Computed values

Within rev-vdW-DF2//r2SCAN+rVV10, a neutral S atom on C's site in 4H-SiC(000-1) surface covered with H atoms (cell area 0.98 nm²) (remark: r2SCAN+rVV10 missed its lab check; includes a rearrangement of the surface) is found to have a segregation energy from the fifth atomic layer to the third atomic layer (negative if favourable) of -0.17 eV.